crystal  space group  case  method  result
YSc6InSiN7  P-1  middle pair  HSE06  calculated gap between the highest occupied and lowest unoccupied levels 0.000 eV
Co4Ni(001) slab  Immm  12.2 Å thick film  GAM  net magnetic moment μ 1.56 Bohr magnetons per atom